Calculated properties

DFT (PBE) run on SnSi7C8 (space group P3m1, No. 156) finished: calculated lowest direct bandgap = 2.508 eV
GW (G0W0 from PBEsol) run on scandium indium aluminum oxide (Sc2InAlO6) (space group P-6m2, No. 187), under an applied pressure of 16 GPa finished: calculated lowest direct bandgap = 5.040 eV
DFT (PBE) run on Ge3Si13 (space group Cm, No. 8), uniaxial ε_[100] = +2%, ε⊥ = 0 finished: calculated lowest direct bandgap = 0.560 eV
HSE06@PBE run on zirconium platinum selenide (ZrPtSe4) (space group P2/c, No. 13), +1% biaxial strain parallel to (100) finished: calculated lowest direct bandgap = 0.791 eV